{"compound": "wurtzite cadmium telluride", "method": "PBEsol", "formation energy from the elements [eV atom⁻¹]": -0.38, "experiment": "CdTe (F-43m): formation enthalpy = -92 kJ/mol (298 K)"}
{"compound": "HfZr2CN2", "space_group": "I4/mmm, no. 139", "method": "PBEsol", "formation energy from the elements [eV atom⁻¹]": -1.65}
{"compound": "lithium metaarsenate", "space_group": "R-3c, no. 167", "method": "LAK", "remark": "doubtful: it includes the strain energy of another functional's geometry", "formation energy from the elements [eV atom⁻¹]": -1.55}
{"compound": "Cu2TaTi", "space_group": "Pmmm, no. 47", "method": "PBEsol", "formation energy from the elements [eV atom⁻¹]": 0.02}